Computed values

Calculations on tetragonal NbIr8 [#139] with HISS yield a calculated band gap of 0.00 eV.

Calculations on tetragonal CdSiN2(110) surface [#122] (film thickness 16.9 Å) with DFT-HSE06 yield a calculated band gap of 2.71 eV.